Calculated properties

| Compound | System | Method | Remark | Percolation barrier for permeation through the glass, measured from the free gas [eV] | Bottleneck energy of the easiest diffusion path through the glass, relative to the most stable site [eV] | Zero-point energy correction to the permeation barrier [eV] |
|---|---|---|---|---|---|---|
| amorphous carbon-doped silicon oxide (SiCOH) with a methyl/Si molar ratio of two thirds (represented by Si27C18O45H54) | one NH3 molecule, one amorphous cell, at the diffusion path's bottleneck, nearest atom 1.9 Å from its center in the gas-free matrix, minimum penetrant–matrix distance H–H 2.11 Å | r2SCAN+rVV10 | not checked against measurements; the glass is a bond-switching model; what the saddle joins is unconfirmed; the barrier is only a lower bound for its path; a lower path may be missing | -0.06 | 0.35 | 0.07 |
| reduced-density amorphous SiO2 | one Xe atom, at the migration bottleneck of one glass model, inside a ring with 9 Si and 9 O members, centred 2.69 Å from the nearest atom before gas insertion, tightest contact 3.06 Å from guest Xe to host O | r2SCAN+rVV10 | not checked against measurements; the glass is a bond-switching model; the top is approximate, as no saddle converged | 0.28 | 0.61 | 0.01 |